DFT results

1. cubic niobium carbide: HSEsol net moment 0.00 μB per atom
2. NaYbP2S6 (space group P-1): DFT-PBEsol net moment 0.09 μB per atom
3. MnGeO3 (space group Pbca): r2SCAN+U (remark: in its own antiferromagnetic order) net moment 0.00 μB per atom
4. NaCl-type cerium nitride: HSE06+D3 net moment 0.49 μB per atom